Calculations on Ga4Co3Sc2 (Fmmm, orthorhombic) with r2SCAN meta-GGA yield a bulk modulus B of 115 GPa.
With r2SCAN meta-GGA, we obtain for Ga3CoMg (Pnma, orthorhombic) a spectral reflectance R(λ) at 450 nm of 57 %, a spectral reflectance R(λ) at 550 nm of 57 %, a spectral reflectance R(λ) at 633 nm of 54 % and a spectral reflectance R(λ) at 650 nm of 55 %.
With r2SCAN meta-GGA, we obtain for NaTlNpF6 (P-31c) a density-of-states mass of conduction electrons of 34 m0, a 300 K effective density of conduction-band states NC of 5e+21 cm⁻³, an energy separation to the next conduction band of the same spin of 0.00 eV, a m*_DOS,h of 29 m0, an effective density of states in the valence band at room temperature of 3.9e+21 cm⁻³ and a spacing between the uppermost valence band and the next one of like spin of 0.00 eV.
Calculations on FeNaFr2F6 (Fm-3m, cubic) with r2SCAN+U shifted to the HSE06 gap yield a n(0) of 1.58, an ε∞ of 2.48, a refractive index at a wavelength of 589 nm of 1.59, an Abbe number of 61, a lowest photon energy with direct absorption coefficient α_dir ≥ 1 μm⁻¹ of 5.87 eV and a calculated absorption onset relative to the band gap of 0.54 eV.
Calculations on Bi2AuO5 (P4/ncc) with r2SCAN meta-GGA yield a calculated band gap with SOC of 0.00 eV.
With r2SCAN+rVV10, we obtain for VCo2Te6 (C2/m, monoclinic) an average volume per atom of 24.3 Å³ per atom.
Calculations on CuZr3 (Imm2, orthorhombic) with r2SCAN meta-GGA yield an E_form of -0.03 eV per atom.
With r2SCAN meta-GGA, we obtain for LaIrPH (P4/nmm) a wavelength of the dip in reflectivity of 460 nm and a R at the reflectance dip of 41 %.